DFT results

[r2SCAN meta-GGA] Au3Zr2 (I4/mmm): resistivity times mean free path along worst axis = 52.0 ×10⁻¹⁶ Ω m²
[r2SCAN meta-GGA] FeCo3 (P4/mmm): resistivity times mean free path along worst axis = 9.92 ×10⁻¹⁶ Ω m², spin polarisation of current = 54 %
[r2SCAN meta-GGA] AlNi3Sc2 (P63/mmc): resistivity times mean free path along worst axis = 17.2 ×10⁻¹⁶ Ω m²
[r2SCAN meta-GGA] Ru2ZrY (P4/mmm): resistivity times mean free path along worst axis = 13.2 ×10⁻¹⁶ Ω m²